Computed values

Within DFT (PBEsol), the (10-11) surface of PdIr (space group R-3m) (4.7 Å film) is found to have a surface formation energy of 2.35 J/m^2.

Within PET-OMat-S (machine-learned potential), a (110) slab of CoRuSi2 (space group No. 123) (8.2 Å thin film) is found to have a surface formation energy of 1.10 J/m^2.

The (11-20) surface of CdHfO3 (space group R3c) (11.0 Å film) was studied in DFT (PBE) (remark: doubtful: it includes the strain energy of another functional's geometry), where its surface formation energy equals 1.10 J/m^2.

A (100) slab of polar orthorhombic ZrO2 (7.9 Å thin film) was studied in PW91 (remark: doubtful: it includes the strain energy of another functional's geometry), where its surface formation energy equals 1.10 J/m^2. When ZrO2 (amorphous) is measured, the mean surface energy is 0.5 J/m² (surface in air, drop solution calorimetry).

Within r2SCAN meta-GGA, a (110) slab of HfSr2SiO6 (space group No. 225) (10.9 Å thin film) is found to have a surface formation energy of 2.59 J/m^2.

The (110) surface of B2 FeCo (space group Pm-3m) (8.0 Å film) was studied in DFT (PBE), where its surface formation energy equals 2.29 J/m^2.

Within DFT (PBEsol), a (11-20) slab of ordered Hf0.5Ti0.5N (space group No. 187) (7.6 Å thin film) (remark: doubtful: it includes the strain energy of another functional's geometry) is found to have a surface formation energy of 3.01 J/m^2.

Within r2SCAN meta-GGA, the (010) surface of Sb4Se3Te3 (space group C2/m) (6.2 Å film) (remark: doubtful: it includes the strain energy of another functional's geometry) is found to have a surface formation energy of 0.43 J/m^2.

A (10-10) slab of MoN (space group No. 194) (4.9 Å thin film) was studied in PET-OMAD-S (machine-learned potential), where its surface formation energy equals 1.74 J/m^2.

A (110) slab of beta1-ZnNi (space group No. 123) (11.3 Å thin film) was studied in SevenNet-0 (machine-learned potential), where its surface formation energy equals 1.40 J/m^2.

Within PET-OMat-S (machine-learned potential), a (001) slab of θ-Al2O3 (space group No. 12) (11.0 Å thin film) is found to have a surface formation energy of 1.45 J/m^2. In experiments on Al2O3 (phase not stated), the mean surface energy is 0.905 J/m² (face).

Within DFT (PBEsol), a (11-20) slab of AlGaAsSb (space group No. 160) (6.3 Å thin film) is found to have a surface formation energy of 0.67 J/m^2.

Within rigid-ion Morse (force field), the (11-20) surface of 2H-CuAlO2 (space group P63/mmc) (7.2 Å film) is found to have a surface formation energy of 1.49 J/m^2.

The (100) surface of WGeSi (space group C2/m) (16.0 Å film) was studied in r2SCAN meta-GGA (remark: doubtful: it includes the strain energy of another functional's geometry), where its surface formation energy equals 2.09 J/m^2.

A (110) slab of MoW2 (space group No. 67) (6.4 Å thin film) was studied in DFT (PBEsol) (remark: doubtful: it includes the strain energy of another functional's geometry), where its surface formation energy equals 3.86 J/m^2.

A (001) slab of Pt8Ti (space group No. 139) (3.9 Å thin film) was studied in CHGNet 0.3.0 (machine-learned potential), where its surface formation energy equals 1.33 J/m^2.

Within r2SCAN meta-GGA, the (11-20) surface of LiCuClBr (space group P3m1) (9.7 Å film) is found to have a surface formation energy of 0.12 J/m^2.

A (010) slab of NiPtSi2 (space group No. 31) (10.7 Å thin film) was studied in MACE-MPA-0 (machine-learned potential), where its surface formation energy equals 1.67 J/m^2.

A (10-10) slab of Hf2CN (space group No. 164) (8.2 Å thin film) was studied in r2SCAN meta-GGA (remark: doubtful: it includes the strain energy of another functional's geometry), where its surface formation energy equals 2.73 J/m^2.

Within PET-OMat-S (machine-learned potential), a (010) slab of Sn2CuAu (space group No. 44) (16.0 Å thin film) is found to have a surface formation energy of 0.87 J/m^2.

A (100) slab of Zn3Cd2Se4Te (space group No. 44) (4.2 Å thin film) was studied in DFT (PBE), where its surface formation energy equals 0.20 J/m^2.

Within DFT (PBE), a (110) slab of CsCl-type GaCo (10.2 Å thin film) is found to have a surface formation energy of 1.41 J/m^2.

The (010) surface of Mg2CdHgTe4 (space group Cm) (7.0 Å film) was studied in DFT (PBE), where its surface formation energy equals 0.25 J/m^2.

Within MACE-MPA-0 (machine-learned potential), the (11-20) surface of RuNiSi4 (space group R-3m) (3.9 Å film) is found to have a surface formation energy of 1.28 J/m^2.

A (010) slab of Cd3S2Se (space group No. 44) (6.3 Å thin film) was studied in PET-OMAD-S (machine-learned potential), where its surface formation energy equals 0.44 J/m^2.

Within DFT (PBEsol), a (11-20) slab of In3NPAs (space group No. 156) (7.9 Å thin film) is found to have a surface formation energy of 0.43 J/m^2.

Within DFT-LDA, a (11-20) slab of Ca3S2Se (space group No. 187) (10.0 Å thin film) (remark: doubtful: it includes the strain energy of another functional's geometry) is found to have a surface formation energy of 0.90 J/m^2.

A (010) slab of NiSi (space group No. 59) (6.5 Å thin film) was studied in DFT (PBEsol), where its surface formation energy equals 1.93 J/m^2.

Within DFT (PBEsol), the (10-10) surface of ZrN (space group P63/mmc) (5.5 Å film) is found to have a surface formation energy of 2.28 J/m^2.

Within DFT (PBE), a (110) slab of L10 FeNi (5.3 Å thin film) is found to have a surface formation energy of 2.36 J/m^2.

Within DFT (PBEsol), the (100) surface of TaV (space group Cmmm) (9.6 Å film) (remark: doubtful: it includes the strain energy of another functional's geometry) is found to have a surface formation energy of 2.61 J/m^2.

Within r2SCAN meta-GGA, the (010) surface of Ta3CN2 (space group Imm2) (4.5 Å film) (remark: doubtful: it includes the strain energy of another functional's geometry) is found to have a surface formation energy of 3.75 J/m^2.